Formula  Space group  Theory  Result
TiZr2Mg  P4/mmm, No. 123  MACE-MPA-0 (machine-learned potential)  E_f -0.01 eV atom⁻¹
TaHfGe  Pnma, No. 62  r²SCAN  computed band-gap energy 0.00 eV